First-principles data

Task: estimate the r2SCAN ΔSCF on r2SCAN+rVV10 geometries result for a surface Zn atom (bonded to 3 O, and to Cl of the adsorbate; 1.3 Å below the adsorbate-free surface's top heavy atom; one of 2 alike) beside the adsorbed product of the step O-H* + HfCl4 → O-HfCl3* + HCl on hydroxylated wurtzite ZnO(0001), with 5.6 bridging OH per nm² (coverage 0.92 per nm²) (remark: its lab check passed, but had no case like this; the slab has an unscreened polarization field; the slab's own field lowers the top's lines by roughly 0.2 eV against the substrate's; its calibration, in a metal, may not carry over; the product may have lower forms).
Answer: core-level Zn 2p3/2 binding energy (from the vacuum level of the adsorbate-free surface, calibrated to one measured line) 1024.37 eV

Task: estimate the r2SCAN ΔSCF on r2SCAN+rVV10 geometries result for a surface Zn atom (bonded to 3 O, and to Cl of the adsorbate; 1.7 Å below the adsorbate-free surface's top heavy atom) beside intact adsorbed InCl3 on bare non-crystalline InGaZnO4 (at a coverage of 0.86/nm²) (remark: its lab check passed, but had no case like this; one small patch, and a learned potential made the glass; its calibration, in a metal, may not carry over).
Answer: core-level Zn 2p3/2 binding energy (from the vacuum level of the adsorbate-free surface, calibrated to one measured line) 1027.65 eV

Task: estimate the HSE06 ΔSCF on r2SCAN+rVV10 geometries result for a Zn atom (in C6H18HfN3OZn; bonded to O and N, and to 2 O of the surface) of the adsorbed product of the step Zn-O-H* + Hf(NMe2)4 → Zn-O-Hf(NMe2)3* + HNMe2 (earlier: ZnMe2 binds at O-H and loses Me as CH4, then H2O replaces the grafted group's Me with OH, releasing CH4) on α-cristobalite SiO2(101) surface with 4.9 single silanol groups per nm² (at a coverage of 0.61/nm²) (remark: its lab check passed, but had no case like this; its calibration, in a metal, may not carry over; the product may have lower forms).
Answer: core-level Zn 2p3/2 binding energy (from the vacuum level of the adsorbate-free surface, calibrated to one measured line) 1027.55 eV